Computed values

We ran HSE06 hybrid DFT on a 2D form of CoI2 (2L, θ = 180°, I atop I) and found that its calculated band gap is 0.00 eV.

When a sheet of ScBiSe2Te (two layers, parallel, Te over Sc) is calculated with HSE06 hybrid DFT (remark: doubtful), the ionization energy is 6.58 eV.

We ran SevenNet-0 (machine-learned potential) on CdAlGaS4 (I-4) ((1,1) superlattice) and found that its energy of formation is -0.84 eV/atom.

We ran Stillinger-Weber (force field) on CdHgSe2 (P3m1) (2 + 2 superlattice) and found that its volume is 27.9 Å³/atom.

We ran DFT-LDA on Fe2NiB3 (Cmcm) (remark: doubtful: the average over energy may be far from the value at the Fermi level itself, and can even change the other way) and found that its density of states within about 0.4 eV of the Fermi level is 0.633 states/eV per atom and its spin polarisation near the Fermi level is -21.34 %.

We ran PET-MAD-S 1.6 (machine-learned potential) on In2AlGaAs2Bi2 (Pmm2) ((1,1) superlattice) and found that its volume is 30.1 Å³/atom.

When Fe2CuPtNi4 (P2/m) (2 + 2 superlattice) is calculated with RPBE, the density of states within about 0.4 eV of the Fermi level is 1.018 states/eV per atom, the spin polarisation near the Fermi level is -63.31 % and the largest spin moment on one atom is 2.949 μB.

We ran GGA-PBE on Mn2Co2SbAs (P-4m2) (2 + 2 superlattice) and found that its density of states within about 0.4 eV of the Fermi level is 0.593 states/eV per atom, its spin polarisation near the Fermi level is 80.70 % and its largest spin moment on one atom is 3.168 μB.